Calculated properties

- m-zirconium(IV) oxide, arsenic on the zirconium site (As_Zr), charge -2, spin 1/2, about C1 symmetry, nucleus: O with 3 Zr at 2.05 to 2.16 Å, 2.42 Å from the atom with the most spin: r²SCAN on HSE06 geometries (remark: this charge is never the stable one) ∫(ρ↑ − ρ↓) dV over the atom's Voronoi cell 0.041 electrons
- diamond cubic Si (space group Fd-3m), vacancy of Si, charge +1, spin 1/2, about D2d symmetry, nucleus: Si with 4 Si at 2.35 to 2.37 Å, 5.96 Å from the atom with the most spin, mean of 8 alike: PBEsol on HSE06 geometries (remark: the ground state is unsure; may not be the lowest state of this charge; not fully relaxed; not the lowest state that a search found) ∫(ρ↑ − ρ↓) dV over the atom's Voronoi cell 0.007 electrons